First-principles data

PET-MAD-S 1.6 (machine-learned potential) predicts that Na2Li2SrP2 (No. 166) has a shear modulus (Hill average) of 30.87 GPa, a Young's modulus (Hill average) of 72.18 GPa, an elastic constant C11 of 89.53 GPa, an elastic constant C12 of 17.36 GPa, an elastic constant C13 of 14.82 GPa and an elastic constant C33 of 60.25 GPa.
PET-OMat-S (machine-learned potential) gives Mg5HgO6 (No. 10) a shear modulus (Hill average) of 71.34 GPa, a Young's modulus (Hill average) of 183.1 GPa, a Poisson's ratio (Hill average) of 0.283, a longitudinal speed of sound in a polycrystal of 6.580 km/s, a transverse speed of sound in a polycrystal of 3.620 km/s and an elastic Debye temperature of 546.4 K.
BEEF-vdW predicts that Al2GaPO7 (No. 8) has a shear modulus (Hill average) of 73.52 GPa, a Young's modulus (Hill average) of 191.4 GPa, a highest zone-centre vibration of the computed cell of 1125 cm⁻¹, an energy of mixing from Al3PO7 and Ga3PO7 in the R3m structure of 2.549 meV/atom, a Poisson's ratio (Hill average) of 0.301 and a longitudinal speed of sound in a polycrystal of 8.334 km/s.
PET-OMAD-S (machine-learned potential) predicts that In3Al2N3P2 (No. 8) has a shear modulus (Hill average) of 48.00 GPa, a Young's modulus (Hill average) of 125.5 GPa, a Poisson's ratio (Hill average) of 0.308, a Vickers hardness (empirical estimate) of 7.248 GPa, a longitudinal speed of sound in a polycrystal of 5.863 km/s and a transverse speed of sound in a polycrystal of 3.089 km/s.
MACE-MPA-0 (machine-learned potential) gives CaMg3Se4 (No. 8) a shear modulus (Hill average) of 11.56 GPa, a Young's modulus (Hill average) of 31.80 GPa, a highest zone-centre vibration of the computed cell of 272.3 cm⁻¹, a Poisson's ratio (Hill average) of 0.375, a longitudinal speed of sound in a polycrystal of 4.354 km/s and a transverse speed of sound in a polycrystal of 1.946 km/s.
PET-OMat-S (machine-learned potential) predicts that PbCdSSe (No. 156) has a shear modulus (Hill average) of 16.02 GPa, a Young's modulus (Hill average) of 42.54 GPa, an elastic constant C11 of 66.89 GPa, an elastic constant C12 of 29.35 GPa, an elastic constant C13 of 29.11 GPa and an elastic constant C33 of 62.22 GPa.
SevenNet-0 (machine-learned potential) predicts that Ta2NbN3 (No. 38) has a shear modulus (Hill average) of 152.1 GPa, a Young's modulus (Hill average) of 395.8 GPa, a Poisson's ratio (Hill average) of 0.301, a longitudinal speed of sound in a polycrystal of 6.539 km/s, a transverse speed of sound in a polycrystal of 3.490 km/s and an elastic Debye temperature of 521.8 K.
MACE-MPA-0+D3(BJ) (machine-learned potential) gives BaB2HfO6 (No. 148) a shear modulus (Hill average) of 42.62 GPa, a Young's modulus (Hill average) of 111.8 GPa, an elastic constant C11 of 227.1 GPa, an elastic constant C12 of 69.48 GPa, an elastic constant C13 of 64.25 GPa and an elastic constant C33 of 105.5 GPa.